Calculated properties

formula  theory  result
gas-phase reaction SnHCl₃ + H₂ → SnH₂Cl₂ + HCl  ωB97X-D3(BJ)  Sn-H bond length in the first product (bond formed by the reaction) 1.69 angstrom; Sn–H Mayer bond order in the first product (new bond) 0.93; partial atomic charge (Hirshfeld) on Sn in product 1 0.52 e; length of the new hydrogen–chlorine bond in the second reaction product 1.28 angstrom; Mayer's bond order for the new hydrogen-chlorine bond in the second-listed product 0.99
vapor-phase conversion of SnH(CH₃)₃ and SiH₄ into SnH₂(CH₃)₂ and SiH₃CH₃ by exchange of ligands  ωB97X-D3(BJ)  Sn-H bond length in the first product (bond formed by the reaction) 1.71 angstrom; Sn–H Mayer bond order in the first product (new bond) 0.94; partial atomic charge (Hirshfeld) on Sn in product 1 0.43 e; length of the new silicon–carbon bond in the second reaction product 1.87 angstrom; Mayer's bond order for the new silicon-carbon bond in the second-listed product 1.10; Hirshfeld (stockholder) charge on the second product's Si atom 0.31 e